## low-density amorphous InGaZnO4 (4.75 g/cm³), O atom (bonded to 2 Ga and 1 Zn; 3.84 Å from the defect) at an O vacancy (charge 0; the missing O was bonded to 1 In, 1 Ga and 1 Zn; nearest metals In at 1.7 Å, Ga at 1.7 Å, Zn at 2.4 Å, Ga at 3.0 Å and Zn at 3.7 Å)
r2SCAN results
remark: such values missed their lab check; a learned potential made the glass
¹⁷O QCC (C_Q): 4.81 MHz
electric field gradient asymmetry parameter: 0.26